At the r2SCAN level, RbCaCoH6 [F-43m] shows a m_e* of 0.98 m_0. At the r2SCAN level, Li3Ce2ScSe6 [C2/m] shows a m_e* of 0.82 m_0. According to r²SCAN+rVV10, Cs2Tl3Cl5 [C2/m] has a m_e* of 0.97 m_0. According to r²SCAN+U, Cs2KTiF6 [Immm] has a m_e* of 21.00 m_0. According to r²SCAN+U, γ-cobalt metavanadate has a m_e* of 3.90 m_0. At the r²SCAN+U level, CrPaTiO6 [P-31c] shows a m_e* of 3.00 m_0. According to r²SCAN+U+rVV10, KPbMnCl5 [C2/c] has a m_e* of 3.40 m_0. At the r²SCAN+rVV10 level, Na2Sr3US6 [C2/m] shows a m_e* of 9.90 m_0. According to r2SCAN, K5H3S5O14 [C2/m] has a m_e* of 13.00 m_0. According to r²SCAN+rVV10, Cs2LiPS4 [P-1] has a m_e* of 1.30 m_0. At the r²SCAN+rVV10 level, indium selenide chloride [P21/c] shows a m_e* of 0.63 m_0. At the r2SCAN level, CaBiO2Br [P21/m] shows a m_e* of 0.99 m_0. At the r²SCAN+rVV10 level, C14H14N12O6Zn [P-1] shows a m_e* of 48.00 m_0. According to r²SCAN+rVV10, Rb2SnS3 [C2/m] has a m_e* of 0.51 m_0. At the r2SCAN level, KErP4O12 [P21] shows a m_e* of 0.53 m_0. At the r²SCAN+rVV10 level, RbNa2ScBr6 [R3] shows a m_e* of 20.00 m_0.